Simulation summary

GeInLiO₄ [P4₁22, #91] by r²SCAN+rVV10 -> electron DOS mass 0.33 m0, smallest principal value of the conduction-band effective mass tensor 0.33 m0, heaviest principal electron mass 0.34 m0, energy of the next band above the CBM at the same k-point, relative to the CBM 1.78 eV, DOS effective mass m_d* for holes 9.25 m0, effective hole mass m_h* along the direction of smallest mass 3.21 m0
AlF₆In [R3̄, #148] by r²SCAN+rVV10 -> electron DOS mass 0.60 m0, smallest principal value of the conduction-band effective mass tensor 0.57 m0, heaviest principal electron mass 0.62 m0, DOS effective mass m_d* for holes 13.06 m0, effective hole mass m_h* along the direction of smallest mass 6.20 m0, hole effective mass in the heaviest direction 6.88 m0